DFT results

a-Ga-Zn-O (cation ratio Ga:Zn = 2:1), O atom (bonded to 2 Ga and 1 Zn; 3.16 Å from the defect) at an O vacancy (charge +2; the missing O was bonded to 3 Ga; nearest metals Ga at 2.0 Å, Ga at 2.2 Å, Ga at 2.4 Å, Zn at 3.1 Å and Ga at 3.1 Å); HSE06 on r2SCAN geometries (remark: such values missed their lab check; a learned potential made the glass); quadrupole coupling C_Q of ¹⁷O 6.07 MHz
amorphous InGaZnO4 of low density (5.24 g/cm³), O atom (bonded to 2 In and 2 Ga; 3.19 Å from the defect) at an O vacancy (charge +2; the missing O was bonded to 1 In and 2 Ga; nearest metals Ga at 1.9 Å, Ga at 2.2 Å, In at 2.7 Å, Ga at 3.2 Å and Zn at 3.5 Å); r²SCAN (remark: such values missed their lab check; a learned potential made the glass); quadrupole coupling C_Q of ¹⁷O 2.83 MHz; field-gradient asymmetry η 0.45
cubic C (Fd-3m, no. 227), stretched along [100] with all other stress components relaxed to a constant 4 GPa hydrostatic pressure, stress and strain in excess of their hydrostatic values; r²SCAN; transverse strain (perpendicular to the load and to [010], at 15% tensile strain) -0.4 %; transverse strain (perpendicular to the load and to [010], at 17.5% tensile strain) -0.3 %; transverse strain (perpendicular to the load and to [010], at 20% tensile strain) 0.0 %; transverse strain (perpendicular to the load and to [010], at 22.5% tensile strain) 0.2 %; transverse strain (perpendicular to the load and to [010], at 25% tensile strain) 0.5 %; transverse strain (perpendicular to the load and to [010], at 27.5% tensile strain) 0.8 %
SiF4⁻/SiF4(py) DEA channel (gas phase, intact pyridine as the neutral fragment), py: pyridine; r2SCAN-D4//ωB97X-D3(BJ) (remark: not checked against measurements); thermochemical threshold energy at 0 K 0.65 eV
aqueous-phase [Cu(C2H2O2S)(H2O)2]−, T-shaped, singlet, ligand bound by 1 thiol S; ligand, in any protonation state: thioglycolate; B3LYP-D4/C-PCM with 12 explicit outer waters; mean bond length from Cu to the ligand's thiol S 2.196 Å; mean bond length from Cu to water 2.154 Å; number of hydrogen bonds donated to the outer waters 3; number of hydrogen bonds accepted from the outer waters 9
amorphous InGaZnO_x (In/Ga/Zn molar ratio 2/1/2), O atom (bonded to 1 Ga and 3 Zn; 2.84 Å from the defect) at an O vacancy (charge +2; the missing O was bonded to 2 In and 1 Zn; nearest metals In at 2.3 Å, In at 2.4 Å, Zn at 2.8 Å, In at 2.8 Å and In at 3.1 Å); r²SCAN (remark: such values missed their lab check; a learned potential made the glass); quadrupole coupling C_Q of ¹⁷O -2.77 MHz; field-gradient asymmetry η 0.86
tetragonal LaOsSi3 (I4mm, no. 107), r²SCAN geometry; HSE06; ballistic conductance per area (across the (001) plane) 0.512 ×10¹⁵ S/m²; ballistic conductance per area (across the (100) plane) 0.359 ×10¹⁵ S/m²; ballistic conductance per area (across the (110) plane) 0.344 ×10¹⁵ S/m²; ballistic conductance per area (across the (101) plane) 0.391 ×10¹⁵ S/m²; ballistic conductance per area (across the (111) plane) 0.364 ×10¹⁵ S/m²
wurtzite GaN (P63mc, no. 186), vacant Ga site (VGa), μ_tot(q = -1) = 2 μB, μ_tot(q = -2) = 1 μB; HSE06 + one-dimensional multiphonon theory (remark: the carrier changes its orbital on the way; from an extrapolated curve; other routes probably dominate; such values missed their lab check badly, and real capture can be far faster); direct multiphonon capture cross-section at 300 K (hole capture at charge -2) 2.9e-21 cm²; direct multiphonon capture cross-section at 150 K (hole capture at charge -2) 1.2e-21 cm²; direct multiphonon capture cross-section at 450 K (hole capture at charge -2) 1.3e-20 cm²; direct multiphonon capture coefficient at 300 K (hole capture at charge -2) 2.9e-14 cm³/s; activation energy of the capture cross-section near 300 K (hole capture at charge -2) 0.07 eV
beta-Si3N4 (P63/m), Al on Si's site next to a vacancy of N, charge 0, on the N site with 3 Si at 1.73 Å, atom: N with 2 Si at 1.69 to 1.70 Å and 1 Al at 1.81 Å, 1.8 Å from the defect; HSE06 ΔSCF on r2SCAN geometries (remark: such values missed their lab check); core-level N 1s binding-energy shift (relative to the same site in the perfect crystal) -0.73 eV; core-level N 1s binding-energy shift (relative to the mean over N's sites in the perfect crystal) -0.63 eV
surface reaction Al(CH3CH(CH2)CH3)I2(ads) → Al(CH3CH(CH2)CH3)I(ads) + I(ads) on aluminum-terminated Al3Ta(110); rev-vdW-DF2 (remark: this method missed its lab check); activation barrier from the adsorbed reactant 0.29 eV; energy of the transition state relative to the gas-phase reactant -2.04 eV
Si3N4 on the polar faces of Al0.25Ga0.75N, mean line of the regular Ga atoms inside the Al0.25Ga0.75N in a stack; PBEsol ΔSCF on HSE06 geometries (remark: one small model of the interface); difference of the Ga 2p binding energy from that of gaseous GaCl3 (the solid's counted from the valence band maximum of Al0.25Ga0.75N, and the gas's from the vacuum level) -10.37 eV
amorphous In-Ga-Zn oxide (In:Ga:Zn = 1:1:2), O atom (neighbours Zn at 1.92 Å (which has 4 O), In at 2.13 Å (5 O), Ga at 2.16 Å (4 O), In at 2.21 Å (6 O); 2.45 Å from the defect) at an O vacancy (charge 0; the missing O was bonded to 2 Ga and 1 Zn; nearest metals Ga at 1.6 Å, Ga at 1.6 Å, Zn at 2.4 Å, Zn at 3.2 Å and Zn at 3.6 Å); r2SCAN with half a core hole (remark: such values missed their lab check; a learned potential made the glass); shift of the onset of the O K-edge absorption (relative to the same atom without the defect) 0.05 eV; shift of the centroid of the O K-edge absorption (relative to the same atom without the defect) -0.27 eV
atomic P adsorbed on Si-terminated MnP-type RhSi(011) (axes b < a < c); r2SCAN+rVV10//rev-vdW-DF2 (remark: the same calculation in rev-vdW-DF2 missed its lab check); formation energy (against PH3(g) and H2(g)) -0.96 eV
hexagonal YRhSn (P-62m, no. 189), r²SCAN geometry; r²SCAN; ballistic conductance per area (across the (0001) plane) 0.487 ×10¹⁵ S/m²; ballistic conductance per area (across the (10-10) plane) 0.292 ×10¹⁵ S/m²; ballistic conductance per area (across the (11-20) plane) 0.298 ×10¹⁵ S/m²; ballistic conductance per area (across the (10-11) plane) 0.446 ×10¹⁵ S/m²
Si (Fd-3m), cleavage on the (110) plane, cut between atomic planes 1.92 Å apart; r²SCAN (remark: not checked against measurements); relaxed work of separation (both faces together, in the 1×1 cell) 3.47 J/m²; rigid work of separation (both faces together, unrelaxed) 3.90 J/m²; peak traction (in rigid separation) 25.6 GPa; opening at the peak traction 0.72 Å; rigid work of separation per broken bond 2.55 eV
isolated neutral B–Zr atom pair, collision: head-on, energy: CM frame, electronic state: lowest found; scalar-relativistic PBE0 (remark: not checked against measurements); distance of closest approach (at 1 eV) 1.459 Å; distance of closest approach (at 3 eV) 1.381 Å; distance of closest approach (at 10 eV) 1.224 Å; distance of closest approach (at 30 eV) 1.030 Å; distance of closest approach (at 100 eV) 0.796 Å; distance of closest approach (at 300 eV) 0.576 Å